DFT results

HSE06 run on YCuZn (space group P-62m), (10-10) surface, 12.2 Å film (remark: doubtful: it includes the strain energy of another functional's geometry) finished: surface energy = 1.51 J m⁻²
BLYP run on Zr₃CP (space group Cmcm) finished: electronic DOS in a window of about ±0.2 eV centered on the Fermi energy = 0.430 states/eV per atom
PBEsol run on Sc₃Pt₂, thin film exposing the (101̄0) face, ca. 12 Å thick finished: calculated energy gap = 0.00 eV
LDA run on YNi₂Al₃ (space group P6/mmm) finished: electronic DOS in a window of about ±0.4 eV centered on the Fermi energy = 0.467 states/eV per atom
r2SCAN run on LiRuF₆ (space group P312), neutral vacancy on the F sublattice (VF), cell size N_atoms = 24 finished: mean outward displacement of first-shell atoms from the defect site = 0.199 Å, maximum host-atom displacement Δr_max = 0.306 Å
r2SCAN run on MgZnTe2 (space group Pnma) finished: ΔE_f = -0.69 eV atom⁻¹
LDA run on MoAl₅ (space group R3̄c), Ag atom occupying a Mo lattice site (AgMo), 25% Ag-doped finished: electronic DOS in a window of about ±0.4 eV centered on the Fermi energy = 0.387 states/eV per atom
r2SCAN run on Hg₃Zn₅SSe₇ (space group Pm), Ga atom occupying a Hg lattice site (GaHg) (next to 4 Se), 1-in-6 replacement finished: calculated largest gap near E_F = 0.745 eV, calculated E_gap (HOMO-LUMO) = 0.000 eV